{"formula": "amorphous In2O3", "case": "O atom (neighbours In at 2.10 Å (which has 5 O), In at 2.17 Å (5 O), In at 2.27 Å (5 O), In at 2.39 Å (6 O); 2.72 Å from the defect) at an O vacancy (charge 0; the missing O was bonded to 4 In; nearest metals In at 2.0 Å, In at 2.0 Å, In at 2.4 Å, In at 2.7 Å and In at 4.0 Å)", "xc": "r²SCAN with a full core hole", "remark": "such values missed their lab check; a learned potential made the glass; it may ionize in a larger cell", "change in oxygen K-edge X-ray absorption onset energy from that of the same atom without the defect [eV]": -0.16, "O K-edge XANES centroid shift (same atom, with defect minus without) [eV]": -0.25}
{"formula": "the gas-phase dissociative ionization e⁻ + AsFCl2 → AsFCl + Cl⁺ + 2 e⁻", "xc": "CCSD(T)//ωB97X-D3(BJ)", "remark": "not checked against measurements", "E_th (thermochemical, 0 K) [eV]": 16.19}
{"formula": "the reaction Al(CH3)2Cl2* → Al(CH3)2Cl* + Cl* on Al-terminated γ-TiAl(110)", "xc": "harmonic transition-state theory on RPBE//rev-vdW-DF2", "remark": "no saddle was found on the path", "log10 of the rate constant of the forward reaction in s⁻¹ at 200 °C": 2.4, "log10 of the rate constant of the forward reaction in s⁻¹ at 300 °C": 4.0, "log10 of the rate constant of the forward reaction in s⁻¹ at 400 °C": 5.2, "lg(k_rev/s⁻¹) at 300 °C, site-normalised, unit coverages": 6.4}
{"formula": "amorphous In-Zn oxide (In:Zn = 1:1)", "case": "O atom (bonded to 3 In and 1 Zn at 2.11 to 2.45 Å), defect-free, quenched sample 2", "xc": "r²SCAN with semicore states", "remark": "such values missed their lab check; a learned potential made the glass; the sign means little, as η is near 1", "NQCC C_Q for ¹⁷O [MHz]": 3.38}